First-principles data

| formula | symmetry | system | theory | remark | result |
|---|---|---|---|---|---|
| orthorhombic MoPt2Si3 | Pmc21 | tungsten atom occupying a molybdenum lattice site, 1 out of 4 | r²SCAN | - | substitution energy E_sub 0.55 eV |
| Rh3Co | P63/mmc | neutral Rh vacancy, 24-atom cell | GGA-PBEsol | - | near-Fermi-level density of states (DOS, window half-width ≈ 0.4 eV) 1.445 states/eV per atom; spin polarisation of the electronic states near the Fermi level 3.97 %; net spin magnetic moment per cell 18.3 μ_B; largest local spin magnetic moment μ_spin 1.946 μ_B |
| tetragonal Ta8Pt | I4/mmm | - | GGA-PBEsol | - | E_form -0.20 eV per atom |
| monoclinic Au3In3S3TeSe2 | Cm | - | GGA-PBEsol | - | E_form -0.20 eV per atom |
| ZrWTi3C5 | R3m | neutral W-on-Zr antisite, 40-atom cell | r2SCAN+SOC | - | near-Fermi-level density of states (DOS, window half-width ≈ 0.4 eV) 0.279 states/eV per atom |
| trigonal Sn2PtSe6 | P-31m | - | r2SCAN+rVV10 | - | harmonic average of the effective mass of holes over crystal directions 0.377 m₀ |
| M'-YTaO4 | P2/c | molybdenum atom occupying a tantalum lattice site, 1 out of 4 | r²SCAN | doubtful: differences from other cells or methods may come from unequal k-meshes, smearings or other settings | largest local spin magnetic moment μ_spin 0.548 μ_B |
| tetragonal Hf2Ti3CN4 | I4mm | - | PET-OMat-S (machine-learned potential) | - | lowest zone-centre optic mode frequency (negative when imaginary) 103.9 cm-1 |
| rhombohedral La2YScO6 | R3 | - | HSE | - | crystal density 5.580 g/cm3; mean NN distance 2.198 Å; a 5.834 Å; cell parameter along the c axis 15.38 Å; average bond length from Y to its 6 closest atoms 2.283 Å; average bond length from Sc to its 6 closest atoms 2.154 Å |
| alpha-Co2Si | - | zinc atom occupying a cobalt lattice site (site 2 of 2), 1 out of 16 | r²SCAN | - | near-Fermi-level density of states (DOS, window half-width ≈ 0.4 eV) 0.554 states/eV per atom; spin polarisation of the electronic states near the Fermi level -27.02 %; net spin magnetic moment per cell 10.45 μ_B; largest local spin magnetic moment μ_spin 1.193 μ_B |
| monoclinic TaIrO4 | C2/m | - | GGA-PBEsol | - | lowest zone-centre optic mode frequency (negative when imaginary) 53.84 cm-1 |
| monoclinic ordered HfS1.2Se0.8 | C2/m | ultrathin sheet, 2-layer | rVV10 | - | harmonic average of the effective mass of holes over crystal directions 0.223 m₀ |